Simulation summary

Compound & Symmetry & Case & Theory & Theoretical band gap [eV] \\
\hline
Se2 Sn1 Zn1 & P3m1 & at 4 gigapascals & PBEsol+D3(BJ) & 0.00 \\
Al5 As3 N7 P1 & P3m1 & lattice parameters set to In$_{3}$Al$_{5}$N$_{7}$P values & HSE06 & 0.00 \\
Mo4 Ti3 & I4/mmm & at 5 gigapascals & PBEsol & 0.00 \\
Ir1 Mn2 & C2/m & - & BEEF-vdW & 0.00 \\